DFT results

O on S's site beside a vacancy of S across the layer in free-standing monolayer 2H-MoS₂ by hybrid DFT (HSE06) (remark: such sites, shapes and spins missed their lab check) → M_tot (spin only, q = -1) 1 μB, shortest O–Mo interatomic distance at charge -1 2.03 Å, Bader charge of the O atom in charge state -1 -1.11 e
*CH₃CH₂OH → *CH₂CH₂OH + *H on Mo(110) predosed with fluorine to 10.7 atoms nm⁻², supercell area of 1.12 nm² by harmonic transition-state theory on rev-vdW-DF2 (remark: this method missed its lab check on clean surfaces' barriers; the layer has a lower arrangement that the search missed; the layer rearranges into a higher form than its reference, and a lower one may exist) → log10 of the rate constant of the forward reaction in s⁻¹ at 200 °C 3.7, log10 of the rate constant of the forward reaction in s⁻¹ at 300 °C 5.1, log10 of the rate constant of the forward reaction in s⁻¹ at 400 °C 6.2, common logarithm of the rate constant of the back reaction in s⁻¹ per site, at 300 °C and unit coverages 4.2
RuAl(110) surface carrying 23.9 adsorbed fluorine atoms per nm², with no adsorbates beforehand, 1.00 nm² supercell by r²SCAN+rVV10 (remark: a rebuilt layer, which a real surface needn't reach; from a provisional projection; r2SCAN+rVV10's magnetism here may be an artefact) → back-bond strength as mean ICOHP before modification, Ru–Al bonds that stay intact at surface Ru bonding to 1 added F -1.68 eV, final-state average ICOHP of the unbroken back bonds to Al of surface Ru atoms having 1 added F neighbours -1.67 eV
F-loss channel forming HfCl₂⁻ in DEA to gaseous HfFCl₂ by ωB97M-V//ωB97X-D3(BJ) (remark: not checked against measurements) → thermochemical threshold Eth(0 K) 5.39 eV